Calculated properties

Crystal	Case	Functional	Result
second reaction intermediate of aqueous-phase cleavage of SiH2F-GeH3, a SiGe cluster model, at the Si-Ge bond by the F⁻ anion	3 further explicit waters, etchant at 1 mol/L, associative path; at this point: with the bond broken and a new group on the center	ωB97M-V/SMD//B3LYP-D4	IAO partial charge of the central Si 1.47 e; q_IAO(leaving Ge) -0.40 e
third transition state in the aqueous oxidation of the Si-Ge bond of SiH(OH)2-GeH3 (a cluster model of SiGe) by H2O2 with F⁻	3 further explicit waters, etchant at 1 mol/L, its parts already together, multistep oxidation; at this point: Ge-O forms, O-O breaks and 2 H transfers	ωB97M-V/SMD//B3LYP-D4	IAO partial charge of the central Si 1.73 e; q_IAO(leaving Ge) -0.36 e
third transition state in the aqueous cleavage of the Si-Si bond of Si(OSiH3)2(SiH3)-SiH3 (a cluster model of silicon under its native oxide) by F⁻	3 further explicit waters, etchant at 1 mol/L, associative path; at this point: Si-O forms	ωB97M-V/SMD//B3LYP-D4	IAO partial charge of the central Si 1.52 e; q_IAO(leaving Si) -0.29 e; Si-O Wiberg bond order (forming bond) 0.22
second intermediate of Si–Ge bond hydrolysis assisted by NH3 in Si(GeH3)3–GeH3 (SiGe cluster model) in aqueous solution	3 further explicit waters, etchant at 1 mol/L, associative path; at this point: with the bond broken and a new group on the center	ωB97M-V/SMD//B3LYP-D4	IAO partial charge of the central Si 0.59 e; q_IAO(leaving Ge) -0.36 e; Wiberg index of the Si–O bond just formed 0.72